Computed values

HSE06 gives Sc<sub>3</sub>SiTe<sub>2</sub> (space group Immm) a calculated electronic band gap of 0.00 eV.